Calculated properties

Compound; Symmetry; Functional; Result
ScWC2; R-3m; r²SCAN; "Sc-site Vzz 0.89 ×10²¹ V/m²; (Vxx − Vyy)/Vzz at the Sc site 0.00; unsigned quadrupole coupling constant (QCC) of Sc 4.75 MHz; max. NQR freq. (Sc) 1.02 MHz; W-site Vzz -18.6 ×10²¹ V/m²; (Vxx − Vyy)/Vzz at the W site 0.00"
O6PTi2; C2/m; r²SCAN+U; "P-site Vzz 1.41 ×10²¹ V/m²; (Vxx − Vyy)/Vzz at the P site 0.40"
Pd7Sn2Y; I4/mmm; r²SCAN; "shortest Pd–Sn distance 2.66 Å; shortest Y–Pd distance 2.90 Å"
Rb2CaH2Cl2; I4/mmm; HSE; calculated band gap 5.02 eV